Simulation summary

ordered Zr0.5Ti0.5GeSi(100) (C2, monoclinic), t_film = 4.4 Å | PET-MAD-S 1.6 (machine-learned potential) | surface energy γ 1.22 J/m^2
stishovite (SiO2), (001) facet, t_film = 6.7 Å | PBE+D4 | surface energy γ 3.23 J/m^2; vs expt.: SiO2 (phase not stated): mean surface energy = 0.287 J/m² (surface free energy in vacuo)
corundum-type In2O3(0001), t_film = 7.4 Å | PBE | surface energy γ 0.97 J/m^2
anatase-type SnO2(100), t_film = 6.0 Å | rigid-ion Morse (force field) | surface energy γ 1.76 J/m^2
In3PAsSb (Imm2), (100) surface, 10.9 Å film | PBE (remark: doubtful: it includes the strain energy of another functional's geometry) | surface energy γ 0.42 J/m^2
ScGaAl2P4(110) (P4/mmm, tetragonal), t_film = 5.2 Å | r²SCAN+rVV10 | surface energy γ 0.66 J/m^2
InAl3AsBi3(010) (Cm, monoclinic), t_film = 11.1 Å | PET-OMAD-S (machine-learned potential) | surface energy γ 0.37 J/m^2
PtTe(10-11) (R-3m, rhombohedral), t_film = 10.1 Å | PBEsol | surface energy γ 0.90 J/m^2
Ga2AlSb3(11-20) (P3m1, trigonal), t_film = 8.8 Å | r2SCAN | surface energy γ 0.58 J/m^2
ordered Mg0.2Zn0.8S0.8Se0.2(11-20) (R3m, rhombohedral), t_film = 7.7 Å | PBEsol | surface energy γ 0.49 J/m^2
TiWCr2C2(110) (P4mm, tetragonal), t_film = 6.4 Å | PBEsol (remark: doubtful) | surface energy γ 2.29 J/m^2
W2Mo(110) (Cmme, orthorhombic), t_film = 5.1 Å | PBEsol (remark: doubtful: it includes the strain energy of another functional's geometry) | surface energy γ 3.65 J/m^2
CdPdO2(110) (Pmna, orthorhombic), t_film = 3.5 Å | PBE | surface energy γ 0.79 J/m^2
CoNi2Si6 (I4/mmm), (100) surface, 7.6 Å film | PBEsol (remark: doubtful: it includes the strain energy of another functional's geometry) | surface energy γ 1.69 J/m^2
MoN(10-10) (P63/mmc, hexagonal), t_film = 7.4 Å | PBEsol | surface energy γ 2.37 J/m^2
Cu (Fm-3m), (111) surface, 6.2 Å film | LDA (remark: doubtful: it includes the strain energy of another functional's geometry) | surface energy γ 1.84 J/m^2; vs expt.: Cu (Fm-3m): mean surface energy = 1.78 J/m²
rock-salt PbSe(001) (Fm-3m, cubic), t_film = 15.3 Å | PBEsol | surface energy γ 0.26 J/m^2
ordered NiGe0.5Si0.5(110) (Pmm2, orthorhombic), t_film = 9.1 Å | r2SCAN (remark: doubtful: it includes the strain energy of another functional's geometry) | surface energy γ 0.88 J/m^2
CaCuP(11-20) (P63/mmc, hexagonal), t_film = 6.0 Å | SevenNet-l3i5 (machine-learned potential) | surface energy γ 1.04 J/m^2
ZnSiN2(11-20) (P3m1, trigonal), t_film = 4.6 Å | optB88-vdW | surface energy γ 1.50 J/m^2
TiSi(010) (Cmmm, orthorhombic), t_film = 10.3 Å | WC (remark: doubtful: it includes the strain energy of another functional's geometry) | surface energy γ 1.36 J/m^2
CoCu2(110) (C2/m, monoclinic), t_film = 9.4 Å | PBEsol | surface energy γ 2.29 J/m^2
face-centered cubic Sn(111), t_film = 11.2 Å | PET-OMat-S (machine-learned potential) | surface energy γ 0.25 J/m^2; vs expt.: Sn (I41/amd): mean surface energy = 0.685 J/m² (at the melting point)
bct In(001), t_film = 9.1 Å | PBE | surface energy γ 0.39 J/m^2; vs expt.: In (I4/mmm): mean surface energy = 0.63 J/m² (generally measured just below the melting point)
HfTaCN(11-20) (R3m, rhombohedral), t_film = 7.9 Å | rev-vdW-DF2 (remark: doubtful: it includes the strain energy of another functional's geometry) | surface energy γ 3.45 J/m^2
Hf2N2O(001) (C2/c, monoclinic), t_film = 4.8 Å | LDA (remark: doubtful: it includes the strain energy of another functional's geometry) | surface energy γ 2.38 J/m^2
CoIrSi4(101) (P4/mmm, tetragonal), t_film = 6.4 Å | PBE | surface energy γ 1.12 J/m^2
YAlGe (Cmcm), (010) surface, 10.3 Å film | PET-OMat-S (machine-learned potential) | surface energy γ 1.16 J/m^2
CaB6(110) (Pm-3m, cubic), t_film = 8.8 Å | MACE-MPA-0 (machine-learned potential) | surface energy γ 2.47 J/m^2
ordered Cd0.5Zn0.5Te(11-20) (R3m, rhombohedral), t_film = 9.0 Å | PET-OMAD-S (machine-learned potential) | surface energy γ 0.25 J/m^2
TaW(100) (Cmmm, orthorhombic), t_film = 6.5 Å | EAM (force field) | surface energy γ 2.65 J/m^2
TiNiGe2(100) (Pmn21, orthorhombic), t_film = 9.7 Å | LDA (remark: doubtful: it includes the strain energy of another functional's geometry) | surface energy γ 1.48 J/m^2